Computed values

Task: estimate the ωB97M-V//ωB97X-D3(BJ) result for gaseous SbHCl (name: chlorohydridoantimony).
Answer: proportion of Sb 5p character in the extra electron's orbital in the optimised anion structure 94 %, proportion of Cl 3p character in the extra electron's orbital in the optimised anion structure 5 % and excess-electron orbital RMS radius (optimised anion) 1.9 Å